DFT results

Q: What does r2SCAN give for SrNi<sub>5</sub>P<sub>2</sub> (strontium nickel phosphide) (R-3m, #166)?
A: The formation energy from the elements is -0.54 eV atom⁻¹.

Task: estimate the r2SCAN result for intermetallic LaRu<sub>2</sub>Al<sub>10</sub> (Cmcm, #63).
Answer: shear modulus 80 GPa and Young's modulus E 196 GPa